Simulation summary

Within LAK on r2SCAN geometries, heavily doped GaP (F-43m) with 1.56% substitution of Ga by C ([C] = 3.9×10²⁰ cm⁻³) (periodic dopants in charge state q = 0, undoped lattice parameters from r2SCAN, w/o SOC) (remark: not checked against measurements) is found to have a net magnetic moment per dopant of 0.15 Bohr magnetons, a magnetic moment of the carbon atom of 0.02 Bohr magnetons and a local magnetic moment on the neighbors of C of 0.04 Bohr magnetons.
Within TASK on r2SCAN geometries, InGaZnO<sub>4</sub>:V (R3m, 11.1% substitution on the In site, [V] = 1.4×10²¹ cm⁻³) (ordered uncharged dopants of point symmetry m, crystal with separate gallium and zinc layers, r2SCAN-optimized lattice of the undoped material, spin-orbit effects ignored) (remark: not checked against measurements; another form is close in energy, and other methods may prefer it; the relaxation didn't fully converge) is found to have a net magnetic moment per dopant of 2 Bohr magnetons, a magnetic moment of the vanadium atom of 1.99 Bohr magnetons and a local magnetic moment on the neighbors of V of -0.17 Bohr magnetons.
Within r2SCAN on r2SCAN+rVV10 geometries, 2H-phase MoTe<sub>2</sub> (P63/mmc) with 1% As-for-Te substitution (dopant concentration 2.6×10²⁰ cm⁻³) (bulk layered compound, periodic impurities in the neutral charge state, lattice vectors from r2SCAN+rVV10 before doping, SOC off) (remark: not checked against measurements; the moment in the relaxation may come from a coarse k-mesh) is found to have a net magnetic moment per dopant of 0.15 Bohr magnetons.
GaN (space group P63mc) doped with 2.7×10²¹ cm⁻³ Ca (6.25% of the Ga sublattice) (periodic dopants in charge state q = 0, undoped lattice parameters from r2SCAN, w/o SOC) was studied in TASK on r2SCAN geometries (remark: not checked against measurements), where its net magnetic moment per dopant equals 1 Bohr magnetons, its magnetic moment of the calcium atom equals 0.08 Bohr magnetons and its local magnetic moment on the neighbors of Ca equals 0.72 Bohr magnetons.
SiGe (F-43m) with Mn on 1.56% of the Si sites (3.7×10²⁰ cm⁻³) (ordered alloy, periodic array of neutral dopants, at the undoped r2SCAN lattice, no spin-orbit coupling) was studied in LAK on r2SCAN geometries (remark: not checked against measurements), where its net magnetic moment per dopant equals 3 Bohr magnetons, its magnetic moment of the manganese atom equals 3.75 Bohr magnetons and its local magnetic moment on the neighbors of Mn equals -0.49 Bohr magnetons.
Within LAK on r2SCAN geometries, cubic BN (F-43m) doped with Si on 3.12% of the N sites (2.7×10²¹ cm⁻³) (ordered doping, neutral 3m-symmetry centers, lattice parameters constrained to undoped r2SCAN values, excluding spin-orbit coupling) (remark: not checked against measurements; another form is close in energy, and other methods may prefer it) is found to have a net magnetic moment per dopant of 1 Bohr magnetons, a magnetic moment of the silicon atom of 0.22 Bohr magnetons and a local magnetic moment on the neighbors of Si of 0.29 Bohr magnetons.
Within TASK on r2SCAN+rVV10 geometries, R3m γ-InSe with 3.12% Sn_In (Sn concentration 5.3×10²⁰ cm⁻³) (bulk layered crystal, periodic array of neutral dopants, site beside 3 Se and 1 In (in its layer's upper half, along z), at the undoped r2SCAN+rVV10 lattice, site symmetry m, no spin-orbit coupling) (remark: not checked against measurements; another form is close in energy, and other methods may prefer it) is found to have a net magnetic moment per dopant of 1 Bohr magnetons, a magnetic moment of the tin atom of 0.12 Bohr magnetons and a local magnetic moment on the neighbors of Sn of 0.31 Bohr magnetons.
Within HSE06 on r2SCAN geometries, Mo_Ga-doped α-Ga<sub>2</sub>O<sub>3</sub> (R-3c) at 6.25% Ga-site occupancy (2.6×10^21 cm^-3) (periodic dopants in charge state q = 0, undoped lattice parameters from r2SCAN, w/o SOC) (remark: not checked against measurements) is found to have a net magnetic moment per dopant of 3 Bohr magnetons, a magnetic moment of the molybdenum atom of 2.52 Bohr magnetons and a local magnetic moment on the neighbors of Mo of 0.10 Bohr magnetons.